formula	case	method	remark	E_a relative to separately adsorbed reactants [eV]
the reaction Mo(EtCp)* + O* → Mo(cyclo[C(CH2CH2)CHCHCHCH])* + OH* on Mo(110)	-	optB88-vdW//rev-vdW-DF2	the same calculation in rev-vdW-DF2 missed its lab check	1.96
N2H4* + O* → NH2NH* + OH* step on the (10-15) surface of Ru	-	rev-vdW-DF2	this method missed its lab check; the barrier may be too low, as DFT didn't follow the whole path	0.69
*TaNCl3 + *H → *TaNCl2 + *HCl step over N-terminated ε-phase TaN(10-11)	-	RPBE//rev-vdW-DF2	probably too high; only an estimate, as no saddle converged; a reactant or product has no intact minimum	2.71
N2H4* + Cl* → NH2NH* + HCl* step on the (111) surface of Rh	-	r²SCAN+rVV10//rev-vdW-DF2	the same calculation in rev-vdW-DF2 missed its lab check; the slab's lower magnetic state isn't used	1.63
the reaction Ir(EtCp)(cod)* + O* → Ir(EtCp)* + cyclo[CH(O)CH2CH2CHCHCH2CH2CH]* on Ir(111)	cod: 1,5-cyclooctadiene	RPBE//rev-vdW-DF2	the path may rise further; only an estimate, as no saddle converged	0.85
H transfer from N2H4* to Me-amd* to form HMe-amd* and NH2NH* on Cu(111)	HMe-amd: N,N'-dimethylacetamidine, Me-amd: N,N'-dimethylacetamidinate	optB88-vdW//rev-vdW-DF2	the same calculation in rev-vdW-DF2 missed its lab check	0.47
reaction Cu(CH3)* + H* → Cu* + CH4* on Al-terminated θ-CuAl2(001)	-	optB88-vdW//rev-vdW-DF2	the same calculation in rev-vdW-DF2 missed its lab check; the saddle is only one stage's, and another may be higher; a lower minimum lies just before the saddle; DFT didn't follow the whole path	0.83